Computed values

r2SCAN predicts that the (31-1) surface of AlCr2Nb3O12 [P2/c] has a γ_surf of 1.12 J/m^2.
r2SCAN gives the (11-22) facet of A-type La2O3 a γ_surf of 1.00 J/m^2.
r2SCAN gives the (100) facet of cubic BeS3 [I-43m] (remark: may be polar) a γ_surf of 0.39 J/m^2.
r2SCAN gives the (001) facet of orthorhombic Na7C8S3 [Pmm2] a γ_surf of 0.16 J/m^2.
r2SCAN+rVV10 gives the (0001) facet of rhombohedral MgSb2Te4 [R-3m] a γ_surf of 0.16 J/m^2.
r2SCAN gives the (100) facet of cubic Ba2CdTaO6 [Fm-3m] a γ_surf of 1.09 J/m^2.
r2SCAN predicts that the (110) facet of orthorhombic LaNiH4 [Cmcm] (nonmagnetic calculation) has a γ_surf of 0.89 J/m^2.
r2SCAN predicts that the (211) facet of orthorhombic NdLuSc2O6 [Pmc2_1] has a γ_surf of 1.37 J/m^2.
r2SCAN gives the (101) surface of Li5AgIn4Al2Te12 [C2] a γ_surf of 0.34 J/m^2.
r2SCAN+rVV10 predicts that the (0001) facet of rhombohedral CsLaCd2Te2S2 [R-3m] has a γ_surf of 0.43 J/m^2.
r2SCAN gives the (100) facet of cubic Nb13Ge3 [Fm-3] a γ_surf of 2.33 J/m^2.
r2SCAN predicts that the (331) surface of LiRu2Si [Fm-3m] has a γ_surf of 2.01 J/m^2.
r2SCAN+rVV10 predicts that the (11-21) surface of Cs4Ba3Bi(CO3)4SeF3 [P-6m2] has a γ_surf of 0.48 J/m^2.
r2SCAN gives the (310) facet of tetragonal Cs8Pt [I4/m] a γ_surf of 0.07 J/m^2.
r2SCAN gives the (20-1) facet of monoclinic La4Ir2Sn3Ge2 [C2/m] a γ_surf of 0.66 J/m^2.
r2SCAN predicts that the (22-1) facet of monoclinic Ba2Pb3O8 [C2/m] has a γ_surf of 0.73 J/m^2.